formula  symmetry  case  functional  remark  result  experimental value
tetragonal Co$_{2}$IrNi  P4/mmm, #123  -  DFT (PBEsol)  not the ground state  density of states within about 0.2 eV of the Fermi level 1.518 states/eV per atom; mean Fermi velocity 2.622 10⁵ m/s; spin polarisation near the Fermi level -30.91 %; largest spin moment on one atom 1.387 μB; Drude plasma energy (mean over directions) 5.968 eV; Drude plasma energy (in the basal plane) 6.381 eV  -
trigonal HgS$_{2}$Te$_{2}$Zn$_{3}$  P3m1, #156  -  PET-MAD-S 1.6 (machine-learned potential)  -  bulk modulus 54 GPa  -
Sn4S7Se  P3m1  +2.4% biaxial strain in the (0001) plane  r2SCAN+D3(BJ)  -  computed smallest direct gap 1.350 eV  -
orthorhombic NbW  Cmmm, #65  at p = 6 GPa  PET-OMat-S (machine-learned potential)  without LO-TO splitting  top optical phonon 233 cm⁻¹  -
rhombohedral AlGaO$_{3}$  R3, #146  -  PET-OMAD-S (machine-learned potential)  -  volume 9.1 Å³ per atom  -
Hf2SSe2Te  P3m1  on the lattice of Mo2SSe2Te  DFT-LDA  -  density of states within about 0.2 eV of the Fermi level 0.623 states/eV per atom  -
rhombohedral AsGaP$_{2}$Se$_{6}$  R3, #146  -  DFT-LDA  -  mean electron mass 0.23 electron masses  -
rhombohedral FeInO$_{3}$  R$\bar{3}$c, #167  -  SevenNet-0 (machine-learned potential)  without LO-TO splitting  top optical phonon 534 cm⁻¹  -
trigonal N$_{6}$NbTi$_{5}$  P$\bar{3}$m1, #164  -  r2SCAN meta-GGA  -  lattice constant a 3.009 Å; lattice constant c 14.88 Å; density 5.922 g/cm³; mean distance to the nearest neighbour 2.124 Å; shortest distance from Ti to its first shell of neighbours 2.104 Å; longest distance from Ti to its first shell of neighbours 2.128 Å  -
monoclinic Pb$_{6}$SeTe$_{5}$  P2/m, #10  applied [100]–[001] shear of +4.5%  PET-MAD-S 1.6 (machine-learned potential)  -  energy relative to the unstrained cell 8.036 meV/atom; shear stress 1.702 GPa  -
monoclinic In$_{2}$N$_{7}$Sc$_{5}$  C2/m, #12  +1.6% equibiaxial strain in (010)  DFT (PBEsol)  -  volume 11.8 Å³ per atom  -
monoclinic Hf$_{2}$Pt$_{2}$S$_{7}$Se  Cm, #8  -  PET-OMat-S (machine-learned potential)  -  lowest optical phonon at the zone centre (negative if imaginary) 52.65 cm⁻¹  -
rhombohedral C$_{5}$Ti$_{4}$W  R$\bar{3}$m, #166  -  DFT (PBEsol)  -  volume 10.0 Å³ per atom  -
trigonal NbReS$_{3}$Se  P3m1, #156  -  DFT-LDA  -  density of states within about 0.2 eV of the Fermi level 0.758 states/eV per atom  -
GeIn3SbS7  P3m1  -  rVV10  -  hole mass (harmonic mean over directions) 0.761 m_e  -
tetragonal CoSn$_{2}$  I4/mcm, #140  -  DFT (PBE)  doubtful: it includes the strain energy of another functional's geometry  energy of formation -0.04 eV per atom  -
tetragonal Al$_{3}$La$_{2}$O$_{9}$Y  P4/mmm, #123  +0.75% equibiaxial strain in (001)  DFT (PBEsol)  doubtful  hole mass (harmonic mean over directions) 0.905 m_e  -
Al$_{5}$InSe$_{3}$Te$_{3}$  -  2D sheet  DFT-LDA  doubtful  ionization potential 5.54 eV  -
rhombohedral CoFe  R$\bar{3}$m, #166  -  DFT (PBE)  -  net moment 2.07 μB per atom  CoFe (Pm-3m): saturation moment per atom = 2.42 μB (ordered alloy)
tetragonal Cl$_{2}$F$_{2}$HgK$_{2}$  I4/mmm, #139  -  PET-MAD-S 1.6 (machine-learned potential)  -  energy of formation -1.93 eV per atom  -
tetragonal HgPb$_{4}$Rh  I422, #97  -0.75% uniaxial strain parallel to [100]  r2SCAN meta-GGA  -  lattice constant c 5.753 Å; density 12.34 g/cm³; mean distance to the nearest neighbour 3.015 Å; shortest distance from Rh to its first shell of neighbours 2.877 Å; longest distance from Rh to its first shell of neighbours 3.107 Å; mean transverse strain 0.284 %  -
cubic Cd$_{3}$Nb  Pm$\bar{3}$m, #221  -  MACE-MPA-0 (machine-learned potential)  -  bulk modulus 103 GPa  -
trigonal AlInNSb  P3m1, #156  -  r2SCAN+D3(BJ)  doubtful: it includes the strain energy of another functional's geometry  energy of formation -0.11 eV per atom  -
monoclinic CoO$_{2}$Zn  Cm, #8  -1% equibiaxial strain in (001)  DFT (PBEsol)  -  net moment 0.75 μB per atom  -